First-principles data

According to HISS, Li3Hg2In3Se6S2 (P1) has a direction-averaged hole mass mh (harmonic mean) of 0.480 mₑ and a mixing energy relative to Li3Hg2In3Se8 and Li3Hg2In3S8 in the P-4 structure of 2.396 meV/atom.
According to PBEsol, MgYRh4Sb2 (R-3m) has a bulk modulus K of 131 GPa.
At the optPBE-vdW level, a neutral silicon-site vacancy (V_{Si}) (site 2 of 3) in Mn3Fe8Si5 (Pm-3m) (32-atom supercell, elemental reference states) (remark: doubtful: it includes the strain energy of another functional's geometry) shows a formation enthalpy of 3.27 eV.
According to DD-RSH-CAM, a chromium-on-vanadium substitution (Cr_{V}) in BaVS2O8 (R-3) (on 1 of 4 sublattice sites) (remark: doubtful) has a computed largest gap near EF of 7.428 eV.
According to HSEsol, Na4TlI5 (Immm) has a computed band gap of 3.73 eV.
According to r²SCAN+D3(BJ)-ATM, a chlorine-on-tellurium substitution (Cl_{Te}) (7-fold site) in KNaPtTe2 (Cmc2_1) (on 1 of 12 sublattice sites) has a total spin moment ms of the cell of 1 μ_B and a maximum spin magnetic moment on a single atom of 0.216 μ_B.
According to BEEF-vdW, a neutral oxygen-site vacancy (V_{O}) in LaZrNO2 (Pnma) (40-atom supercell, elemental reference states) (remark: doubtful: it includes the strain energy of another functional's geometry) has a formation enthalpy of 6.40 eV.
According to HSE12s+SOC, the BaRh2GeP(100) surface (I4mm) (8.0 Å slab) has a computed band gap of 0.00 eV.